Calculated properties

Zn_Al near the a-Al2O3/a-In3GaZn2O8 interface, 5.2 Å into the amorphous Al2O3 from interface 1, at a site bonded to 5 O by DFT-r2SCAN (remark: one site in one model; shallow levels aren't counted) => stable charge state at the VBM of amorphous In3GaZn2O8 0.00 e, stable defect charge for the Fermi level at the bottom of the conduction band of amorphous In3GaZn2O8 -1 e
Ga_Hf near the a-HfO2/a-In3GaZn2O8 interface, 0.1 Å into the amorphous In3GaZn2O8 from interface 1, at a site bonded to 6 O by DFT-r2SCAN (remark: one site in one model; shallow levels aren't counted) => stable charge state at the VBM of amorphous In3GaZn2O8 1 e, stable defect charge for the Fermi level at the bottom of the conduction band of amorphous In3GaZn2O8 -1 e